Task: estimate the PET-MAD-S 1.6 (machine-learned potential) result for Nb2Ta2N5 (space group Cm, monoclinic).
Answer: Hill shear modulus 131.0 GPa, Young's modulus (Voigt–Reuss–Hill average) 337.1 GPa, highest zone-center phonon frequency of the computed cell 610.4 1/cm, enthalpy of mixing ΔH_mix from the I4/m end members Ta4N5 and Nb4N5 -14.57 meV/atom, ν (Hill average) 0.287 and isotropic aggregate V_P 6.570 km s⁻¹

Task: estimate the PET-MAD-S 1.6 (machine-learned potential) result for Cu3Sr (space group P6_3/mmc, hexagonal).
Answer: Hill shear modulus 28.11 GPa, Young's modulus (Voigt–Reuss–Hill average) 72.89 GPa, single-crystal elastic constant C11 135.9 GPa, single-crystal elastic constant C12 56.44 GPa, single-crystal elastic constant C13 18.09 GPa and single-crystal elastic constant C33 98.01 GPa

Task: estimate the r2SCAN+rVV10 result for 2H-WTe2 (space group P6_3/mmc, hexagonal).
Answer: Hill shear modulus 32.55 GPa, Young's modulus (Voigt–Reuss–Hill average) 76.95 GPa, single-crystal elastic constant C11 139.5 GPa, single-crystal elastic constant C12 26.77 GPa, single-crystal elastic constant C13 11.13 GPa and single-crystal elastic constant C33 44.32 GPa
In the lab, WTe2 (Pmn21) shows a Young's modulus of 149.1 GPa (monolayer).

Task: estimate the PET-OMat-S (machine-learned potential) result for Pd3Ni2Fe3 (space group Cmmm, orthorhombic).
Answer: Hill shear modulus 71.89 GPa, Young's modulus (Voigt–Reuss–Hill average) 183.8 GPa, highest zone-center phonon frequency of the computed cell 242.7 1/cm, enthalpy of mixing ΔH_mix from the Cmmm end members Fe3Pd5 and Fe3Ni5 25.02 meV/atom, ν (Hill average) 0.278 and isotropic aggregate V_P 4.932 km s⁻¹

Task: estimate the r²SCAN result for ordered In0.75Ga0.25P0.5Sb0.5 (space group Amm2, orthorhombic).
Answer: Hill shear modulus 29.23 GPa, Young's modulus (Voigt–Reuss–Hill average) 74.67 GPa, ν (Hill average) 0.278, estimated Vickers hardness (empirical correlation) 4.413 GPa, isotropic aggregate V_P 4.273 km s⁻¹ and transverse sound velocity v_t of the polycrystalline aggregate 2.372 km s⁻¹

Task: estimate the r²SCAN result for FeYGe2 (space group R-3m, rhombohedral) (remark: not the ground state; doubtful).
Answer: Hill shear modulus 34.30 GPa, Young's modulus (Voigt–Reuss–Hill average) 91.72 GPa, single-crystal elastic constant C11 189.3 GPa, single-crystal elastic constant C12 81.89 GPa, single-crystal elastic constant C13 55.47 GPa and single-crystal elastic constant C33 115.9 GPa

Q: What does PET-MAD-S 1.6 (machine-learned potential) give for ordered Cs0.6Rb0.4I (space group C2/m, monoclinic)?
A: The Hill shear modulus is 5.38 GPa, the Young's modulus (Voigt–Reuss–Hill average) is 13.44 GPa, the ν (Hill average) is 0.250, the isotropic aggregate V_P is 2.112 km s⁻¹, the transverse sound velocity v_t of the polycrystalline aggregate is 1.219 km s⁻¹ and the elastic Debye temperature θ_D is 105.8 K.

Q: What does PET-OMAD-S (machine-learned potential) give for GaScMg (space group Pnma, orthorhombic)?
A: The Hill shear modulus is 34.54 GPa, the Young's modulus (Voigt–Reuss–Hill average) is 87.30 GPa, the ν (Hill average) is 0.264, the isotropic aggregate V_P is 5.231 km s⁻¹, the transverse sound velocity v_t of the polycrystalline aggregate is 2.963 km s⁻¹ and the elastic Debye temperature θ_D is 364.1 K.

Q: What does MACE-MPA-0 (machine-learned potential) give for Au4W (space group I4/m, tetragonal)?
A: The Hill shear modulus is 42.20 GPa, the Young's modulus (Voigt–Reuss–Hill average) is 117.2 GPa, the single-crystal elastic constant C11 is 227.7 GPa, the single-crystal elastic constant C12 is 140.5 GPa, the single-crystal elastic constant C13 is 158.7 GPa and the single-crystal elastic constant C33 is 214.4 GPa.

Task: estimate the PET-OMat-S (machine-learned potential) result for CoAl4NiPt4 (space group Amm2, orthorhombic).
Answer: Hill shear modulus 46.70 GPa, Young's modulus (Voigt–Reuss–Hill average) 129.0 GPa, highest zone-center phonon frequency of the computed cell 344.7 1/cm, ν (Hill average) 0.381, isotropic aggregate V_P 4.492 km s⁻¹ and transverse sound velocity v_t of the polycrystalline aggregate 1.971 km s⁻¹

Q: What does PET-OMat-S (machine-learned potential) give for Mg6Hg3Se4S2Te3 (space group Cm, monoclinic)?
A: The Hill shear modulus is 14.96 GPa, the Young's modulus (Voigt–Reuss–Hill average) is 39.98 GPa, the highest zone-center phonon frequency of the computed cell is 291.9 1/cm, the enthalpy of mixing ΔH_mix from the P3m1 end members HgMg2Se2Te and HgMg2S2Te is 0.207 meV/atom, the ν (Hill average) is 0.336 and the isotropic aggregate V_P is 3.571 km s⁻¹.

Task: estimate the PET-MAD-S 1.6 (machine-learned potential) result for ScZrRuIn (space group P4mm).
Answer: Hill shear modulus 37.71 GPa, Young's modulus (Voigt–Reuss–Hill average) 97.80 GPa, single-crystal elastic constant C11 189.2 GPa, single-crystal elastic constant C12 34.87 GPa, single-crystal elastic constant C13 66.43 GPa and single-crystal elastic constant C33 73.76 GPa

Task: estimate the PET-OMat-S+D3(BJ) (machine-learned potential) result for Ga4AsP2Bi (space group P-42m).
Answer: Hill shear modulus 37.24 GPa, Young's modulus (Voigt–Reuss–Hill average) 93.01 GPa, highest zone-center phonon frequency of the computed cell 321.4 1/cm, enthalpy of mixing ΔH_mix from the P-43m end members Ga4As3Bi and Ga4P3Bi 3.077 meV/atom, ν (Hill average) 0.249 and isotropic aggregate V_P 4.500 km s⁻¹

Task: estimate the MEAM (force field) result for CoFe2Mn (space group P-6m2, hexagonal).
Answer: Hill shear modulus 52.03 GPa, Young's modulus (Voigt–Reuss–Hill average) 142.2 GPa, single-crystal elastic constant C11 249.3 GPa, single-crystal elastic constant C12 146.2 GPa, single-crystal elastic constant C13 127.6 GPa and single-crystal elastic constant C33 296.7 GPa

Task: estimate the GFN1-xTB (tight binding) result for Ru6Pt (space group P-3m1).
Answer: Hill shear modulus 67.68 GPa, Young's modulus (Voigt–Reuss–Hill average) 180.4 GPa, single-crystal elastic constant C11 372.2 GPa, single-crystal elastic constant C12 119.0 GPa, single-crystal elastic constant C13 111.7 GPa and single-crystal elastic constant C33 233.7 GPa

Q: What does SevenNet-l3i5 (machine-learned potential) give for Sn2NiIr7Ge2 (space group Cm, monoclinic)?
A: The Hill shear modulus is 48.62 GPa, the Young's modulus (Voigt–Reuss–Hill average) is 135.7 GPa, the highest zone-center phonon frequency of the computed cell is 239.7 1/cm, the enthalpy of mixing ΔH_mix from the C2/m end members Ir7NiGe4 and Ir7NiSn4 is 6.187 meV/atom, the ν (Hill average) is 0.395 and the isotropic aggregate V_P is 4.190 km s⁻¹.